bare (0001) β-Si3N4, surface N atom (bonded to 2 Si, and to Si of the adsorbate; 0.2 Å below the adsorbate-free surface's top heavy atom; one of 2 alike) beside reacted trisilylamine (split into H6NSi3 (on N and Si) and 3 × H (on Si)), coverage 0.67 per nm²; r2SCAN+rVV10 (remark: the surface is metastable, as it has a lower form; other products may be lower); N-Si bond length (min): 1.68 Å; longest N–Si bond: 1.80 Å; surface–adsorbate N–Si bond length: 1.78 Å